DFT results

At the HSE level, an interfacial N dangling bond backed by three Ga, with F added, in Al2O3/GaN(0001) (1.3 Å deep in GaN, interface 2, N-face (000-1) GaN/Al2O3) (remark: one site in one model; a lower structure may be missing; the passivant doesn't stay bonded at the defect; the defect moves or rebonds away from this site; its depth differs with its charge; this method missed its lab check) shows an Et − Ev (-1/-2), GaN of 2.01 eV.
According to TASK, V_O defect in the interface region of Al2SiO5 on GaN(0001) (interface 2: N-polar GaN (000-1) vs. amorphous Al2SiO5, site 2.5 Å inside the Al2SiO5, bonded to 1 Al + 1 Si) (remark: one site in one model; a metastable level in HSE06; a nearby site is lower; a lower state of another sort isn't counted; not converged with the cell's size; a lower structure may be missing; the same calculation in HSE06 missed its lab check) has an Et − Ev (+2/+1), GaN of 2.05 eV.